Formula, Symmetry, System, Method, Result
(110)-oriented TaNbCo surface, #69, film thickness 6.4 Å, r2SCAN+rVV10, density of states within about 0.2 eV of the Fermi level 1.054 states/eV per atom
Hf2Cr3Si, P63/mmc, "Nb substituting for Hf, 1 in 12", DFT-r2SCAN, density of states within about 0.4 eV of the Fermi level 0.841 states/eV per atom